Simulation summary

bixbyite In2O3 (space group Ia-3), Zn on In's site, charge 0, spin 1/2, on the In site with 6 O at a mean 2.19 Å, about C2 symmetry, nucleus: In with 6 O at 2.12 to 2.24 Å, 4.93 Å from the atom with the most spin, mean of 2 alike
functional: HSE06
remark: a lower, rearranged state exists
¹¹⁵In nuclear quadrupole coupling constant: -121 MHz
asymmetry parameter η: 0.66
site spin magnetisation (Voronoi-cell integration): 0.000 electrons
s-orbital spin population in the atom's PAW sphere: -0.001 electrons
d-orbital spin population in the atom's PAW sphere: 0.001 electrons

InGaZnO4 (space group P2/m), Mn on Ga's site, Ga and Zn ordered in rows, charge +1, spin 3/2, about Cs symmetry, nucleus: In with 6 O at 2.15 to 2.33 Å, 3.65 Å from the atom with the most spin
functional: HSE06
¹¹⁵In nuclear quadrupole coupling constant: 242 MHz
asymmetry parameter η: 0.51
site spin magnetisation (Voronoi-cell integration): 0.003 electrons
s-orbital spin population in the atom's PAW sphere: 0.001 electrons
l = 1 component of the spin population in the atom's PAW sphere: 0.002 electrons